Calculated properties

| Crystal | System | Method | Remark | Oxygen K-edge XAS onset (0.25 Mb cross-section threshold) [eV] | O K-edge XAS centroid (528–548 eV) [eV] | Photon energy of the 1st of 3 absorption maxima at the oxygen K edge [eV] | O K-edge XAS peak position (peak 2 of 3) [eV] | E_peak (O K-edge absorption, peak 3 of 3) [eV] |
|---|---|---|---|---|---|---|---|---|
| InGaZnO4 in the amorphous state | O atom (neighbours Ga at 1.81 Å (which has 4 O), In at 2.12 Å (6 O), In at 2.32 Å (6 O)), quenched structure 5, no defects, broadening of 1 eV, energy axis shifted so the ZnO peak matches experiment | r2SCAN with half a core hole | such values missed their lab check; a learned potential made the glass | 531.47 | 538.87 | 534.7 | 537.9 | 544.6 |